DFT results

1. amorphous indium-zinc oxide (1:3 In:Zn), Zn atom (bonded to 4 O at 1.99 to 2.01 Å), melt-quench model no. 2, without defects: LAK on r2SCAN geometries (remark: such values missed their lab check; a learned potential made the glass) ⁶⁷Zn C_Q -12.8 MHz
2. adsorbed CH3NH2 on the Si termination of C49-TiSi2(021) (indexed with a < c < b): rev-vdW-DF2 d(N_ads–Si_surf), shortest 2.03 Å, d(C–H) in the adsorbate 1.10 Å, d(C–N) in the adsorbate 1.49 Å, d(N–H) in the adsorbate 1.03 Å
3. a-In–Ga–Zn–O with cation ratio In:Ga:Zn = 3:1:1, In atom (bonded to 6 O; 3.43 Å from the defect) at an O vacancy (charge +2; the missing O was bonded to 1 In and 2 Ga; nearest metals Ga at 2.0 Å, In at 2.1 Å, Ga at 2.3 Å, Zn at 2.7 Å and In at 3.4 Å): HSE06 on r2SCAN geometries (remark: such values missed their lab check, which had only other elements; a learned potential made the glass) indium-115 quadrupolar coupling C_Q -219 MHz
4. the gas-phase dissociation SiO(OH)2 → Si(OH)2 + O: B2GP-PLYP-D3(BJ)//ωB97X-D3(BJ) (remark: not checked against measurements) bond cleavage energy at 0 K 5.72 eV
5. (101) surface of α-cristobalite SiO2 with a single-silanol density of 4.9 nm⁻², O atom (in a molecule with no bond to the surface; bonded to C; accepting 2 H bonds from O) of intact adsorbed MeCHO, at a coverage of 0.61/nm²: HSE06 ΔSCF on r2SCAN+rVV10 geometries (remark: its lab check passed, but had no case like this; at best metastable, as a reacted form is lower; less sure, as electrons probably drifted into a level that the hole pulls down) O 1s BE (vs. E_vac of the adsorbate-free surface, one-point calibration to experiment) 538.92 eV, E_B(O 1s) − E_B(substrate O 1s) 0.97 eV
6. the gas-phase dissociative electron attachment e⁻ + RuCl2(CO)4 → RuCl(CO)4⁻ + Cl: ωB97M-V//ωB97X-D3(BJ) (remark: not checked against measurements) thermochemical reaction threshold ΔE(0 K) 0.56 eV
7. 4-atom Ag cluster on clean Si(100), p(2×2) asymmetric-dimer reconstruction, lowest-energy flat-lying configuration: r2SCAN+rVV10 shortest Ag-Ag distance in the cluster 2.81 Å, nearest-neighbour distance to surface Si 2.49 Å, overall charge state of the cluster from Bader charge analysis -0.04 e, sum of the Hirshfeld spin moments of the cluster atoms 0.0 μB, binding energy of the cluster to the surface, relative to the free cluster in the same frozen geometry (positive if bound) 7.90 eV
8. the aqueous conversion of [Cu(OH)2(H2O)3] (square pyramidal, doublet) to [Cu(OH)2(H2O)] (T-shaped, doublet), balanced by liquid water: r2SCAN-D4/SMD//B3LYP-D4 with no outer waters (remark: not checked against measurements) standard-state Gibbs free energy change (25 °C) 18.4 kJ/mol
9. B–Cl bond cleavage in adsorbed BCl on Co(0001), leaving B* and Cl*: RPBE//rev-vdW-DF2 activation energy from the adsorbed reactant 1.29 eV
10. F loss from SiH3F* to give SiH3* and F* on the Si-terminated (10-11) facet of hexagonal-phase MoSi2: harmonic transition-state theory on optB88-vdW//rev-vdW-DF2 (remark: the same calculation in rev-vdW-DF2 missed its lab check on barriers) log10 of the rate constant of the forward reaction in s⁻¹ at 200 °C 2.7, log10 of the rate constant of the forward reaction in s⁻¹ at 300 °C 4.2, log10 of the rate constant of the forward reaction in s⁻¹ at 400 °C 5.3, log10 of the reverse reaction rate per site in s⁻¹ at unit coverages and 300 °C 0.6, log10 of the reaction probability per incident gas molecule at 300 °C -8.1
11. W adatom at a close-packed Ag(100) step: RPBE (remark: the same calculation in r2SCAN+rVV10 missed its lab check on metal adatoms; the adatom is metastable, as it's lower once it enters or rearranges the surface) step-foot adsorption energy, E_ads = E(slab+atom) − E(slab) − E(atom) -2.564 eV
12. 1L MoS2 covered by amorphous Al2O3, mean line of the regular S atoms inside the monolayer MoS2 in a stack: r2SCAN ΔSCF on HSE06+D3(BJ) geometries (remark: one small model of the interface) core-level S 2p3/2 binding energy (from the valence band maximum of monolayer MoS2, calibrated to one measured line) 161.00 eV
13. Yb-substituted m-phase HfO2 (P21/c) with an Yb cation fraction of 18.8% and a compensating O-vacancy fraction of 4.69%, fully relaxed Hf26Yb6O61 supercell, one special quasi-random structure: r2SCAN+rVV10 CN_eff(Yb) 6.5, average length of bonds to Yb 2.244 Å, CN_eff(Hf) 6.4, average length of bonds to Hf 2.115 Å, CN_eff(O) 3.4, average length of bonds to O 2.133 Å
14. P42/nmc-phase Hf0.5Zr0.5O2 with 3.12% O-site vacancies left uncompensated, epitaxially strained to the (111) plane of the polar phase at +2% biaxial strain, in its own lowest-energy orientation, single Hf16Zr16O62 SQS: r2SCAN+rVV10 (remark: the tetragonal cell is distorted, and is tetragonal only on average) volume per cation 33.74 Å³, half the trace of the in-plane stress tensor (tensile positive) 2.3 GPa
15. AlH2(iPr-amd) adsorbed on Al-terminated θ-CuAl2(001), iPr-amd: N,N'-diisopropylacetamidinate: optB88-vdW//rev-vdW-DF2 (remark: the same calculation in rev-vdW-DF2 missed its lab check) adsorbate binding energy (negative = attractive) -1.90 eV, E_f (vs. Al(s), CH4(g), NH3(g), H2(g)) 4.04 eV
16. Al2O3, PKA on the O sublattice, corundum phase, site bonded to 4 aluminum atoms, 190-atom box at 0 K, knock-on in the [-0.23 1 -0.77 0.51] direction, 55° from head-on with a bonded neighbor, initial line of flight missing the oxygen atom 2.6 Å ahead by 0.7 Å: r2SCAN molecular dynamics (remark: this method missed its lab check in oxides; from the kinematics of one head-on collision with a free atom) threshold Xe ion energy for any lasting displacement damage 96.6 eV, threshold electron energy for any lasting knock-on damage 224 keV